First-principles data

We ran HSE on a (001)-oriented monoclinic Ca3IrSn3 surface (C2/m, monoclinic) (14.3 Å film) and found that its calculated energy band gap is 0.00 eV.
When Sr2In3Bi2 (C2/m) is calculated with HSE, the calculated energy band gap is 0.00 eV.
When a (100)-oriented tetragonal MgPtIn surface (I4mm, tetragonal) (15.6 Å film) is calculated with r²SCAN, the calculated energy band gap is 0.00 eV.
We ran HSE on orthorhombic ordered InP0.5As0.5 (Pmc21, orthorhombic) and found that its calculated energy band gap is 0.94 eV.